{"formula": "ordered Mg0.5Cd0.25Zn0.25Se", "sg": "Pm, #6", "xc": "HSE06@PBE", "calculated band gap Eg [eV]": 2.4}
{"formula": "Ti3Bi4O12", "sg": "C2/m, #12", "case": "+1.6% biaxial strain parallel to (001)", "xc": "GGA-PBE", "first-shell O bond distance (max.) [Å]": 2.898, "out-of-plane strain normal to (001) [%]": -1.055}